DFT (r2SCAN) run on YIr–AlGaAs2(110) interface finished: interfacial energy γ = -0.08 J m-2
r²SCAN+rVV10 run on monoclinic Co2Al9(001)/cubic gallium antimonide (100) finished: minimum distance across the interface d_min = 2.36 Å, interface dipole Δ = -0.59 eV
r²SCAN+rVV10 with HSE06 band edges run on MoSi2N4/hafnium nitride iodide heterobilayer finished: electron barrier from HfNI into MoSi2N4 = 0.243 eV
DFT (r2SCAN) run on VPd2–6H-SiC(0001) interface finished: interfacial energy γ = 1.22 J m-2
r²SCAN with HSE06 band edges run on AuZn–gallium nitride (0001) interface (remark: this method failed its lab check) finished: electron Schottky barrier = 0.86 eV, hole Schottky barrier = 2.30 eV
HSE06 + spin-orbit coupling run on Ga0.3125Al0.6875N/Ga0.875Al0.125N, coherently strained to (0001)-oriented AlN finished: electron barrier from Ga0.3125Al0.6875N into Ga0.875Al0.125N = -0.719 eV, theoretical band gap of Ga0.3125Al0.6875N = 4.797 eV, theoretical band gap of Ga0.875Al0.125N = 3.584 eV
HSE06 + spin-orbit coupling run on silicon/Ge0.34375Si0.65625, coherently strained to (001)-oriented Si0.9375Ge0.0625 finished: electron barrier from Si into Ge0.34375Si0.65625 = 0.154 eV, hole barrier from Si into Ge0.34375Si0.65625 = -0.332 eV, theoretical band gap of Si = 1.083 eV, theoretical band gap of Ge0.34375Si0.65625 = 0.904 eV
HSE06 + spin-orbit coupling run on magnesium selenide/Cd0.5Zn0.5Se, coherently strained to (001)-oriented InP finished: electron barrier from MgSe into Cd0.5Zn0.5Se = -0.931 eV, hole barrier from MgSe into Cd0.5Zn0.5Se = -0.842 eV, theoretical band gap of MgSe = 3.524 eV, theoretical band gap of Cd0.5Zn0.5Se = 1.751 eV
r²SCAN+rVV10 run on cubic scandium antimonide (100)/trigonal tellurium(10-10) finished: minimum distance across the interface d_min = 2.91 Å, interface dipole Δ = -0.48 eV
r²SCAN+rVV10 run on monoclinic niobium pentoxide (100)/hexagonal molybdenum mononitride (11-20) (remark: an idealized interface; this method failed its lab check) finished: inverse interfacial capacitance density at fixed ionic positions = -2.7 m²/F, added EOT (electronic response only) = -0.9 Å
HSE06 + spin-orbit coupling run on Si0.6875Ge0.3125/Si0.875Ge0.0625Sn0.0625 on Si0.90625Ge0.09375(001) finished: electron barrier from Si0.6875Ge0.3125 into Si0.875Ge0.0625Sn0.0625 = -0.102 eV, hole barrier from Si0.6875Ge0.3125 into Si0.875Ge0.0625Sn0.0625 = 0.029 eV, theoretical band gap of Si0.6875Ge0.3125 = 0.940 eV, theoretical band gap of Si0.875Ge0.0625Sn0.0625 = 0.867 eV
r²SCAN with HSE06 band edges run on Ga on Si(110) finished: electron Schottky barrier = 0.74 eV, hole Schottky barrier = 0.38 eV [experiment: Ga on Si: Schottky barrier for electrons = 0.72 eV (C-V)]
r²SCAN+rVV10 run on tetragonal calcium peroxide (001)/monoclinic titanium trisulfide (001) finished: work of separation = 0.40 J m-2, minimum distance across the interface d_min = 3.00 Å, interface dipole Δ = 0.11 eV
r²SCAN+rVV10 run on zircon-type hafnium silicate (100) covered by osmium(0001) finished: interface spacing = 2.02 Å
HSE06 + spin-orbit coupling run on MgS0.4375Se0.5Te0.0625/cadmium sulfide, coherently strained to (001)-oriented InP finished: electron barrier from MgS0.4375Se0.5Te0.0625 into CdS = -1.247 eV, hole barrier from MgS0.4375Se0.5Te0.0625 into CdS = 0.020 eV, theoretical band gap of MgS0.4375Se0.5Te0.0625 = 3.319 eV, theoretical band gap of CdS = 2.092 eV
r²SCAN+rVV10 run on tetragonal InGaAs2(100) [zincblende (110)]/tetragonal AlGaAs2(112) [zincblende (110)], lattice match 4 finished: work of separation = 1.70 J m-2, closest atomic contact across the interface = 2.43 Å, interface dipole Δ = 0.05 eV